DFT results

Within transition-state theory on HSE06-D3(BJ)//r2SCAN+rVV10, the reaction N-H* + BCl3 → N-BCl2* + HCl (first ligand exchange) on AlN(10-10) surface with one NH2 bonded to each topmost Al atom and one H to each topmost N atom (computational cell spanning 0.93 nm^2) (remark: r2SCAN+rVV10 missed its lab check on barriers; a lower path may exist; the products lie above the transition state) is found to have a log_10 k(100 °C) for barrier crossing by the adsorbed reactant (k in s⁻¹) of 10.4, a log_10 k(200 °C) for barrier crossing by the adsorbed reactant (k in s⁻¹) of 10.8, a log_10 k(300 °C) for barrier crossing by the adsorbed reactant (k in s⁻¹) of 11.1 and a log_10 k(400 °C) for barrier crossing by the adsorbed reactant (k in s⁻¹) of 11.3. Within LDA on r2SCAN geometries, the shifted (110) antiphase boundary in InSb (indium antimonide) (F-43m) (with an in-plane translation away from the ideal structure) (remark: not checked against measurements) is found to have a planar fault energy of 431 mJ/m². Within harmonic transition-state theory on RPBE//rev-vdW-DF2, the reaction BHOC(CH3)(CHC(CH3)(O))* → acac* + BH* on Ir(211) (acac: acetylacetonate) is found to have a log10(kf/s⁻¹) at 200 °C of 4.1, a log10(kf/s⁻¹) at 300 °C of 5.6, a log10(kf/s⁻¹) at 400 °C of 6.7 and a 300 °C reverse rate constant per site at unit coverages, log10(k/s⁻¹) of 0.3. Within CCSD(T)//ωB97X-D3(BJ), the gas-phase dissociative ionization e⁻ + TiCpH2 → TiH2⁺ (rearranged) + Cp + 2 e⁻ (remark: not checked against measurements) is found to have a thermochemical threshold Eth(0 K) of 11.55 eV. The band of the O-H stretch of hydrogen-bonded OH bonded to Si (the lower in wavenumber of 2 such; one mode per cell) at the reacting site after the step O-H* + O-Hf(C5H5)(NMe2)2* → (O)2Hf(C5H5)(NMe2)* + HNMe2 (earlier: HfCp(NMe2)3 binds at O-H and loses NMe2 as HNMe2) on amorphous SiO2 with 4.1 OH per nm² (1.5 nm² cell) was studied in DFT-PBEsol (remark: one small patch, and a learned potential made the glass; the product may have lower forms), where its bond length averaged over the stretching bonds equals 1.014 angstrom. A Ga atom (bonded to 4 O; 2.48 Å from the defect) at interstitial H (charge +1; as a hydroxyl; nearest metals Ga at 2.5 Å, Zn at 2.6 Å, In at 2.7 Å, Zn at 2.8 Å and In at 3.0 Å) in amorphous In-Ga-Zn oxide (In:Ga:Zn = 2:1:1) was studied in LAK on r2SCAN geometries (remark: such values missed their lab check; a learned potential made the glass; includes a lasting rearrangement of the glass), where its nuclear quadrupole coupling constant C_Q of ⁷¹Ga equals 16.9 MHz. An F atom (bonded to 2 Zr of the surface) of reacted F2 (split into 2 × F (on Zr)) on bare monoclinic ZrO2(-111) (coverage 0.75 per nm²) was studied in HSE06 ΔSCF on r2SCAN+rVV10 geometries (remark: its lab check passed, but had no case like this; other products may be lower), where its F 1s core-electron binding energy (CEBE) from the adsorbate-free substrate's vacuum level on a scale anchored to one measured line equals 689.68 eV. the bcc molybdenum (22-1)/(001) grain boundary (Σ3, asymmetric tilt about [1-10]) was studied in PBEsol + Landauer transport (remark: the same calculation in r2SCAN missed its lab check), where its RA product equals 0.933 fΩ m², its average electron reflection coefficient, incident from the (22-1) grain equals 53.3 %, its average electron reflection coefficient, incident from the (001) grain equals 54.6 % and its area-normalized Landauer conductance equals 0.5784 ×10¹⁵ S/m². Within DFT-r2SCAN, P_Ta substitutional defect in amorphous TaN (mean of the per-site values) (remark: a learned potential made the glass) is found to have a net Bader charge of P of 0.59 e, a Bader volume of P of 13.3 Å³, a P magnetic moment of 0.0 μB and a NN distance around P of 1.75 angstrom. Within DFT-r2SCAN, the Σ41 (910)[001] symmetric tilt grain boundary in bcc W is found to have a minimum W-W distance of 2.59 angstrom. Within scalar-relativistic r2SCAN, an isolated neutral H–Mn atom pair (collision treated classically, repulsive wall only, lowest state found, as a function of relative translational energy) (remark: not checked against measurements) is found to have a transport cross-section σtr at E = 100 eV of 0.766 Å², a transport cross-section σtr at E = 300 eV of 0.353 Å², a transport cross-section σtr at E = 1000 eV of 0.119 Å² and a transport cross-section σtr at E = 3000 eV of 0.0335 Å². MeOH adsorbed on TiN(111), with a full layer of O in the places of the next N (non-dissociative adsorption, θ = 1.08 nm⁻²) was studied in RPBE (remark: the slab relaxes otherwise than in r2SCAN+rVV10; an idealized termination), where its d_min(O_ads-Ti_surf) equals 2.14 angstrom. SiH4 on Si-terminated Mo3Si(110) was studied in optB88-vdW//rev-vdW-DF2 (remark: the same calculation in rev-vdW-DF2 missed its lab check on binding energies), where its ΔG_ads (harmonic approximation, 200 °C, 10 Pa) equals -0.06 eV, its ΔG_ads (harmonic approximation, 300 °C, 10 Pa) equals 0.19 eV and its ΔG_ads (harmonic approximation, 400 °C, 10 Pa) equals 0.43 eV. tetragonal zirconium dihydride (r2SCAN lattice parameters and atomic positions) was studied in DFT-PBEsol, where its ballistic conductance per unit area across the (001) plane equals 0.412 ×10¹⁵ S/m², its ballistic conductance per unit area across the (100) plane equals 0.392 ×10¹⁵ S/m², its ballistic conductance per unit area across the (110) plane equals 0.377 ×10¹⁵ S/m², its ballistic conductance per unit area across the (101) plane equals 0.399 ×10¹⁵ S/m² and its ballistic conductance per unit area across the (111) plane equals 0.391 ×10¹⁵ S/m². Within RPBE, a single Si vacancy at the mixed Hf/Si-terminated Hf2Si(101) surface (CuAl2 type) (unreconstructed surface, lowest-energy termination) (remark: the same calculation in r2SCAN missed its lab check on pure metals' adatoms; this ideal face wouldn't be stable in equilibrium) is found to have a migration barrier along [-1-11] of 2.11 eV, an Ea of diffusion ∥ [-1-11], formation energy included, stoichiometric crystal at 300 °C of 3.55 eV, a migration energy barrier transverse to [-1-11] of 2.70 eV and an activation energy for diffusion perpendicular to [-1-11] (formation + migration), stoichiometric crystal at 300 °C of 4.14 eV. Within DFT-r2SCAN, B segregated at the Σ9 (221)[1-10] symmetric tilt grain boundary in fcc Cu (solute concentration at the boundary of 1 atom/0.77 nm²) (remark: not checked against measurements) is found to have a segregation energy of the interstitial solute to the free surface, referenced to an interstitial site in bulk Cu, most favourable site on either fracture surface (negative favours segregation) of -0.67 eV. Within LC-ωPBE, a trivalent silicon defect bonded to three carbon atoms near the interface of SiO2 on the polar faces of 4H-SiC (0.8 Å into the 4H-SiC from interface 1, the Si face, (0001), of 4H-SiC against SiO2, total charge 0, reaction: Si• + NH3 → Si-NH2 + H) (remark: one path at one site in one model; an end point may not be fully relaxed; not checked against measurements) is found to have an energy of the final state with respect to the neutral dangling bond plus free NH3 of 2.15 eV. Within DFT-r2SCAN, an In atom (bonded to 6 O; 2.66 Å from the defect) at interstitial H (charge -1; as H on metal; nearest metals Zn at 1.6 Å, Zn at 2.0 Å, In at 2.7 Å, Ga at 2.8 Å and Zn at 3.1 Å) in amorphous InGaZnO4 quenched at 270 K/ps (remark: not checked against measurements; a learned potential made the glass; usually not the lowest form at this charge; includes a lasting rearrangement of the glass; without the cell's charged background, about 0.2 eV higher per unit of positive charge; with the core hole its sign may differ) is found to have an In 1s XPS binding energy shift (initial-state approximation) referenced to the mean of all In sites in the defect-free film of 0.01 eV and a defect-induced initial-state shift in the In 1s binding energy of the same atom of 0.15 eV. The band of the rock of GeH3 bonded to Ge (4 modes per cell) at the reacting site after the step Ge2H6(g) → GeH3* + GeH3* (at the two atoms of one dimer (bare Ge and bare Ge)) on otherwise H-covered Si(001)-2×1 (2.4 nm² cell) was studied in DFT-PBEsol (remark: not checked against measurements; the product may have lower forms; rough, from few k-points), where its absolute IR intensity A per cell (E ∥ surface, both directions summed) equals 21 km/mol. Within rev-vdW-DF2, the reaction CH2CCHC(CH2)OH* → CH2CCHC(CH2)O* + H* on Sc/Si-terminated ScSi(010) (axes c < a < b) is found to have an O-H bond length in the transition state (breaking bond) of 1.26 angstrom, a TS imaginary mode frequency with a frozen slab (absolute value) of 1211 cm^-1, a net Bader charge of the adsorbate at the transition state of -1.67 e and a ZPE correction to Ea,fwd of -0.16 eV. The reaction N-H* + HfCl4 → N-HfCl3* + HCl at a full inhibitor layer of dichlorodimethylsilane (bound by SiMe2Cl2 + H* → SiC2H6Cl* + HCl; 2.6 per nm²) on amorphous Si3N4 with 4.3×10¹⁴ cm⁻² NH2 and 4.3×10¹⁴ cm⁻² NH (1.16 nm² periodic slab model) was studied in optB88-vdW//r2SCAN+rVV10 (remark: not checked against measurements; its edge-sharing tetrahedra may be unusually reactive; one patch of a glass that a learned potential made; the slab has a lower form), where its transition-state level, with the zero of energy at the separated reactants equals 0.76 eV, its reaction barrier from the adsorbed state equals 1.49 eV, its ΔETS = ETS(with inhibitor) − ETS(without inhibitor), best site on each surface equals 1.99 eV, its reaction energy before product desorption, relative to the separated reactants equals -0.09 eV and its reaction energy to the fully separated products, referenced to the separated reactants equals 0.28 eV. Within DD-RSH-CAM, an interstitial cobalt atom in HfO2 (hafnium oxide) (Pca21) (remark: this charge state isn't settled) is found to have a shortest Co–O bond length, q = -1 of 2.07 angstrom. the reaction Pt(CH3)2(Cp)* → Pt(CH3)2* + (Cp)* on Si-terminated PtSi(011) (axes b < a < c) was studied in harmonic transition-state theory on r2SCAN+rVV10//rev-vdW-DF2 (remark: the same calculation in rev-vdW-DF2 missed its lab check on barriers; a pose with a barely broken bond is lower; the barrier may be far too high, as the path may not begin at the reactant's lowest pose), where its 300 °C reverse rate constant per site at unit coverages, log10(k/s⁻¹) equals 3.7. perovskite SrTiO3 with 1 In and 1 Nb both substituting for Ti per 4 formula units (lowest-energy configuration found, zero stress, space group P1, pseudocubic axes with a ≤ b ≤ c) was studied in PBEsol on r2SCAN+rVV10 geometries (remark: not checked against measurements), where its average Born effective charge of O along the a axis equals -2.81 e, its avg. O Born effective charge (BEC, bb component) equals -2.82 e and its mean Z*cc(O) equals -2.89 e. Within r2SCAN on HSE06 geometries, lithium substituting for gallium in wurtzite gallium nitride (charge +1, spin 3/2, about Cs symmetry, nucleus: Ga with 4 N at 1.93 to 1.95 Å, 1.95 Å from the atom with the most spin) (remark: a lower, rearranged state exists; the ground state is unsure) is found to have a ⁶⁹Ga quadrupole coupling constant of 12.0 MHz and a spin-up minus spin-down electron count in the atom's Voronoi cell of -0.006 electrons. the gas-phase dissociative ionization e⁻ + MoOCl(OEt) → MoCl(OEt)⁺ + O + 2 e⁻ was studied in PBE0-D3(BJ)//ωB97X-D3(BJ) (remark: not checked against measurements), where its thermochemical threshold Eth(0 K) equals 13.81 eV. The initial uptake of tricarbonyl(1,3-cyclohexadiene)ruthenium with no inhibitor on bare W(110) versus amorphous SiO2 with 4.1 OH per nm² (precursor at 10 Pa) was studied in transition-state theory on optB88-vdW//r2SCAN+rVV10 (no better than guessing on published processes) (remark: r2SCAN+rVV10 missed its lab check on sticking probabilities; first steps on ideal surfaces, not a film's selectivity; one patch of a glass that a learned potential made; the limits are for a further step that takes 1 s or no time; the slab has a lower form; this approach missed its lab check on selectivity; uptake on SiO2 may be too low; uptake on W(110) may be too high), where its lower bound on the orders of magnitude by which uptake is faster on W(110) than on SiO2 at 150 °C equals 1.5, its lower bound on the orders of magnitude by which uptake is faster on W(110) than on SiO2 at 250 °C equals 2.3, its lower bound on the orders of magnitude by which uptake is faster on W(110) than on SiO2 at 350 °C equals 2.8, its upper bound of log_10(r_W(110)/r_SiO2), r = uptake rate, at 150 °C equals 10.0, its upper bound of log_10(r_W(110)/r_SiO2), r = uptake rate, at 250 °C equals 10.7 and its upper bound of log_10(r_W(110)/r_SiO2), r = uptake rate, at 350 °C equals 9.7. Within r2SCAN+rVV10, a surface Si atom (bonded to 3 Co and 3 Si, and to Se of the adsorbate; level with the adsorbate-free surface's top heavy atom) beside reacted H2Se (split into HSe (on Co and Si) and H (on Co)) on bare CoSi2(111), ending in a Si-Co-Si trilayer (coverage 0.91 per nm²) (remark: other products may be lower) is found to have a min. Si-Co bond distance of 2.22 angstrom, a maximum Si–Co bond length of 2.32 angstrom, a shortest Si–Si bond length of 2.56 angstrom, a d_max(Si–Si) of 2.62 angstrom and a surface–adsorbate Si–Se bond length of 2.36 angstrom. Within HSE06 on r2SCAN geometries, an O atom (bonded to 3 Ga; 2.38 Å from the defect) at interstitial H (charge +1; as a hydroxyl; nearest metals Ga at 2.3 Å, Ga at 2.4 Å, Ga at 2.5 Å, Ga at 2.8 Å and Ga at 3.4 Å) in amorphous indium gallium oxide with an atomic In:Ga ratio of 1:5 (remark: such values missed their lab check; a learned potential made the glass; includes a lasting rearrangement of the glass) is found to have a C_Q (e²qQ/h) of ¹⁷O of 5.25 MHz. the reaction C2H5* → CH3* + CH2* on Si-terminated NiSi2(111) was studied in r2SCAN+rVV10//rev-vdW-DF2 (remark: not checked against measurements), where its reaction energy for separately adsorbed reactants and products equals 0.42 eV. RuO4* → RuO3* + O* on Ru-precovered, Al-terminated RuAl(100) (22.3 Ru/nm²) (periodic surface cell of 1.07 square nanometres) was studied in harmonic transition-state theory on RPBE//rev-vdW-DF2 (remark: the program warned about an electronic state; it may split as it lands; the surface itself rearranges; the layer rearranges into a lower form than its reference; the layer is metastable; may be too fast, as any rise to the separated fragments isn't counted), where its log10(kf/s⁻¹) at 200 °C equals -2.2, its log10(kf/s⁻¹) at 300 °C equals 0.6 and its log10(kf/s⁻¹) at 400 °C equals 2.5. the electron-induced loss of a singly charged bromine cation from gas-phase NF2Br leaving neutral NF2 and 2 free electrons was studied in ωB97M-V//ωB97X-D3(BJ) (remark: not checked against measurements), where its thermochemical threshold Eth(0 K) equals 12.65 eV.